Computed values

| crystal | space group | experimental value | theory | remark | energy of formation [eV/atom] |
|---|---|---|---|---|---|
| NbO5V | P-1 | - | PBEsol | - | -2.51 |
| NbSbTiZr | I4/mmm | - | PBEsol | - | -0.39 |
| Hf5MoN6 | P-62m | - | HSE06 | doubtful: it includes the strain energy of another functional's geometry | -1.50 |
| AlGa2P2Sb | Imm2 | - | PET-MAD-S 1.6 (machine-learned potential) | - | -0.41 |
| CsHSe | R3m | CsHSe (Pm-3m): formation enthalpy -36.7 kcal/mol (298 K) | PBEsol | - | -0.72 |
| Ga3NbTi4 | I4/mcm | - | SevenNet-l3i5 (machine-learned potential) | - | -0.42 |
| SrRuSn3 | I4mm | - | r2SCAN | - | -0.37 |
| Al4As3InSb2 | C2 | - | PBEsol | - | -0.26 |
| Cd2CuGaTe4 | I-42m | - | PBEsol | - | -0.29 |
| MgScZr2 | P4mm | - | r2SCAN | - | -0.01 |
| P4SbY5 | R-3m | - | r²SCAN+SOC | doubtful: it includes the strain energy of another functional's geometry | -1.78 |
| Ge2RuZr2 | P4/mbm | - | PET-MAD-S 1.6 (machine-learned potential) | - | -0.82 |
| Ba6Ge4InZn3 | C2 | - | r2SCAN | - | -0.56 |
| AsBa | P-62m | - | r2SCAN | - | -1.31 |
| Zn8SeTe7 | Pmm2 | - | optPBE-vdW | - | -0.49 |
| NPtV3 | C2/m | - | r²SCAN+SOC | doubtful: it includes the strain energy of another functional's geometry | -0.83 |